Q: What does LAK on r²SCAN geometries give for a Zn atom (bonded to 4 O; 2.54 Å from the defect) at interstitial H (charge -1; as a hydroxyl; nearest metals Zn at 2.5 Å, Zn at 2.8 Å, In at 2.8 Å, In at 2.8 Å and Zn at 2.8 Å) in amorphous 5:1:3 indium-gallium-zinc oxide (remark: such values missed their lab check; a learned potential made the glass; it may ionize in a larger cell; metals trap two of the electrons, and in HSE06 such forms are almost never as stable as charge +1; includes a lasting rearrangement of the glass)?
A: The ⁶⁷Zn quadrupole coupling constant (C_Q) is 27.0 MHz.

Q: What does DFT (r2SCAN) give for a Zn atom (bonded to 3 O; 3.94 Å from the defect) at an O vacancy holding one H (charge +1; as H on metal; the missing O was bonded to 1 In and 3 Zn; nearest metals Zn at 1.8 Å, In at 2.1 Å, Zn at 2.5 Å, Zn at 2.6 Å and Zn at 2.9 Å) in non-crystalline In-Zn oxide of metal composition In:Zn = 1:3 (remark: such values missed their lab check; a learned potential made the glass)?
A: The ⁶⁷Zn quadrupole coupling constant (C_Q) is 47.5 MHz and the electric-field-gradient (EFG) asymmetry η is 0.67.

Q: What does HSE06 on r²SCAN geometries give for a Zn atom (bonded to 5 O; 3.01 Å from the defect) at an O vacancy with one H 2.9 Å away (charge -1; as H on metal; the missing O was bonded to 2 Ga and 1 Zn; the metals nearest to the vacant site are In at 2.1 Å, In at 2.1 Å, Zn at 2.2 Å, Zn at 3.3 Å and Ga at 3.4 Å) in amorphous 2:1:2 indium-gallium-zinc oxide (remark: such values missed their lab check; a learned potential made the glass; it may ionize in a larger cell; metals trap two of the electrons, and in HSE06 such forms are almost never as stable as charge +1; includes a lasting rearrangement of the glass)?
A: The ⁶⁷Zn quadrupole coupling constant (C_Q) is -25.3 MHz.

Task: estimate the LAK on r²SCAN geometries result for a Zn atom (bonded to 3 O and 1 H; to 4 O without the defect; 1.67 Å from the defect) at an O vacancy holding two H (charge +2; as one H on metal and a hydroxyl; the missing O was bonded to 1 Ga and 3 Zn; nearest metals Zn at 1.9 Å, Zn at 2.0 Å, Zn at 2.3 Å, Ga at 3.1 Å and Zn at 3.4 Å) in amorphous 2:1:3 indium-gallium-zinc oxide (remark: such values missed their lab check; a learned potential made the glass).
Answer: ⁶⁷Zn quadrupole coupling constant (C_Q) 11.7 MHz

Task: estimate the HSE06 on r²SCAN geometries result for a Zn atom (neighbours O at 1.94, 2.00 and 2.01 Å; H at 1.57 Å; nearest metal Zn at 2.85 Å; 1.57 Å from the defect) at an O vacancy with one H 3.6 Å away (charge -1; as H on metal; the missing O was bonded to 2 In and 2 Zn; the metals nearest to the vacant site are In at 1.8 Å, In at 2.1 Å, Zn at 2.3 Å, Zn at 2.4 Å and In at 3.5 Å) in amorphous In-Ga-Zn oxide (In:Ga:Zn = 1:1:4) (remark: such values missed their lab check; a learned potential made the glass; it may ionize in a larger cell; metals trap two of the electrons, and in HSE06 such forms are almost never as stable as charge +1).
Answer: ⁶⁷Zn quadrupole coupling constant (C_Q) -23.4 MHz and electric-field-gradient (EFG) asymmetry η 0.14

Task: estimate the LAK on r²SCAN geometries result for a Zn atom (bonded to 4 O; 3.24 Å from the defect) at an O vacancy with one H 2.1 Å away (charge -1; as H on metal; the missing O was bonded to 2 Ga and 1 Zn; the metals nearest to the vacant site are Ga at 1.4 Å, Ga at 1.4 Å, Zn at 2.1 Å, In at 3.1 Å and Zn at 3.1 Å) in amorphous In-Ga-Zn oxide (In:Ga:Zn = 1:1:2) (remark: such values missed their lab check; a learned potential made the glass; metals trap two of the electrons, and in HSE06 such forms are almost never as stable as charge +1).
Answer: ⁶⁷Zn quadrupole coupling constant (C_Q) -16.8 MHz

Task: estimate the LAK on r²SCAN geometries result for a Zn atom (bonded to 4 O; 3.49 Å from the defect) at interstitial H (charge -1; as H on metal; nearest metals Zn at 1.7 Å, Zn at 1.7 Å, Ga at 2.5 Å, Ga at 3.1 Å and Ga at 3.3 Å) in non-crystalline Ga-Zn oxide of metal composition Ga:Zn = 2:1 (remark: such values missed their lab check; a learned potential made the glass; usually not the lowest form at this charge; includes a lasting rearrangement of the glass; the sign means little, as η is near 1).
Answer: ⁶⁷Zn quadrupole coupling constant (C_Q) -14.0 MHz

Q: What does DFT (r2SCAN) give for a Zn atom (bonded to 4 O at 1.85 to 2.14 Å) in InGaZnO4 (amorphous, quench rate = 3 K/ps) (undefected host, quenched structure no. 6) (remark: such values missed their lab check; a learned potential made the glass)?
A: The ⁶⁷Zn quadrupole coupling constant (C_Q) is 33.5 MHz and the electric-field-gradient (EFG) asymmetry η is 0.32.